1. Al$_{2}$GaO$_{7}$P (Cm): PBEsol ε$_{s}$ 8.1
2. N$_{3}$PZn$_{2}$ (Cmc2$_{1}$), -1% isotropic strain within the (010) plane: r2SCAN ε$_{s}$ 10.2
3. AlI$_{4}$Li (I-4): PBEsol (remark: doubtful: it relaxed to a cell whose proportions differ from the given one's by over 8%) ε$_{s}$ 4.9
4. AgAlSSe$_{3}$Zn$_{2}$ (Cm): r2SCAN ε$_{s}$ 9.0
5. Ba$_{2}$LaO$_{6}$Ta (R-3), -3% isotropic strain within the (0001) plane: r2SCAN ε$_{s}$ 52.9 [measured: unstrained Ba(La0.5Ta0.5)O3 (alloy): static permittivity = 27.1 (ceramic, at 8.7 GHz)]
6. AgAsCs₂ (Cmcm, orthorhombic), (001) in-plane biaxial strain of +3%: r2SCAN ε$_{s}$ 12.0
7. CSn (P3m1): PBEsol (remark: doubtful) ε$_{s}$ 13.9
8. MgCd3S4 (P3m1), +3% uniaxial strain along [0001]: r2SCAN ε$_{s}$ 8.3